Simulation summary

- CuNd2RbS4 (Cmcm), calculated at 300 K: r²SCAN median mean free path of heat-carrying phonons 36 nm, median group speed of heat-conducting phonon modes 2.2 km s⁻¹, median relaxation time of heat-carrying phonons 14 ps
- ZrSrGe2O7 (C2), calculated at 300 K: r²SCAN median mean free path of heat-carrying phonons 6.5 nm, median group speed of heat-conducting phonon modes 2.6 km s⁻¹, median relaxation time of heat-carrying phonons 2.5 ps